{"compound": "Al6Zr3HfSc2", "space_group": "Imm2", "method": "HSE06", "remark": "doubtful: it includes the strain energy of another functional's geometry", "ΔH_mix relative to ScZr2Al3 (Imma) and ScHf2Al3 (Imma) [meV per atom]": 3.215}